First-principles data

## monolayer NbOBr$_{2}$ in the NbOI$_{2}$ structure, +2% uniaxial strain along the halogen-bridged axis, other axis clamped, relaxed from a polar start
r2SCAN+rVV10 results
remark: not checked against measurements
2D stress along the metal–oxygen chain axis (tensile positive): 0.12 N/m
2D stress along the halogen-bridged axis, positive if tensile: 1.40 N/m

## monolayer NbOCl$_{2}$ in the NbOI$_{2}$ structure, +4% uniaxial strain along the halogen-bridged axis, other axis clamped, relaxed from a polar start
r2SCAN+rVV10 results
remark: not checked against measurements
2D stress along the metal–oxygen chain axis (tensile positive): 0.24 N/m
2D stress along the halogen-bridged axis, positive if tensile: 2.75 N/m